Computed values

Crystal; Case; Functional; Remark; Initial-state Zn 1s core-level shift (CLS) from the mean Zn binding energy in the defect-free film [eV]
amorphous InGaZnO4 generated with a cooling rate of 3 K/ps; "Zn atom (neighbours O at 2.00, 2.01, 2.07, 2.11 and 2.12 Å; nearest metal Zn at 3.08 Å), defect-free, quenched sample 1"; r2SCAN meta-GGA; "not checked against measurements; a learned potential made the glass"; -0.16